According to RPBE ΔSCF on r²SCAN+rVV10 geometries, a surface Ru atom (bonded to 6 Al and 4 Ru, and to C and O of the adsorbate; 0.2 Å above the adsorbate-free surface's top heavy atom) beside intact adsorbed CO2 on bare RuAl(110) (coverage 1.00 per nm²) (remark: its lab check passed, but had no case like this) has a XPS chemical shift of Ru 3d5/2 from the substrate component of 0.41 eV.